LDA run on AlScP2 in P3m1 (remark: without LO-TO splitting) finished: highest optical phonon frequency at Γ = 394 cm^-1
PBE run on AlGa2NSb2 in Imm2 finished: atomic volume = 22.2 Å^3/atom
PBEsol run on calcite-type scandium orthoborate in R-3c finished: calculated min. direct gap = 4.252 eV
r²SCAN run on ScY2Al3N6 in P3m1 finished: E_f = -1.51 eV atom⁻¹
MACE-MPA-0+D3(BJ) (machine-learned potential) run on SnSiO4 in Cc finished: bulk modulus K = 7 GPa
LDA run on GeReSe4 in P3m1, at a pressure of 1.5 GPa finished: magnetic moment = 0.10 μB per atom
PBE+U run on sarcopside-type Ni3P2O8 finished: maximum local spin moment = 1.810 Bohr magnetons
HSE06@PBE run on ZrGe3O8 in C222, +0.5% biaxial strain in the (001) plane finished: calculated bandgap energy = 3.86 eV